{"compound": "Ta3MoN2", "space_group": "P3m1, No. 156", "method": "DFT-HSE06", "calculated Eg [eV]": 0.00}